First-principles data

MgLa2Pd2 (space group P4/mbm), neutral Pd vacancy, 30-atom cell, from the pure elements by HSE (remark: doubtful: it includes the strain energy of another functional's geometry) => defect formation energy 1.97 eV
Hf3Zr3CN3 (space group Cm), neutral Zr-on-Hf antisite (next to 3 C and 3 N), 30-atom cell, from the pure elements by r²SCAN => defect formation energy 0.04 eV
Rh5GaS8 (space group F222, No. 22), Ga_Rh^{0} (6-fold site), 28-atom cell, μ_i = μ_i(pure element) by SCAN+rVV10 (remark: doubtful: it includes the strain energy of another functional's geometry) => defect formation energy -0.45 eV
GaAl2P2As (space group Cm), neutral As vacancy, 36-atom cell, from the pure elements by vdW-DF3-opt2 (remark: doubtful: it includes the strain energy of another functional's geometry) => defect formation energy 3.58 eV
EuAu2Ge2 (space group I4/mmm, No. 139), V_Eu^{0}, 25-atom cell, μ_i = μ_i(pure element) by PET-OMat-S (machine-learned potential) => defect formation energy 3.22 eV
Ga7P3As4 (space group R3m, No. 160), As_Ga^{0} (site 1 of 7), 42-atom cell, μ_i = μ_i(pure element) by HSE (remark: doubtful: it includes the strain energy of another functional's geometry) => defect formation energy 2.68 eV
Au7Ag5 (space group C2/m, No. 12), V_Ag^{0} (next to 2 Ag and 10 Au), 36-site supercell, μ_Au at the Au-rich limit by r2SCAN-L (remark: doubtful: it includes the strain energy of another functional's geometry) => defect formation energy 0.38 eV
La5Pt2Sn (space group Fmmm, No. 69), Sn_Pt^{0} (site 2 of 2), 32-atom cell, μ_i = μ_i(pure element) by HSE (remark: doubtful: it includes the strain energy of another functional's geometry) => defect formation energy 0.95 eV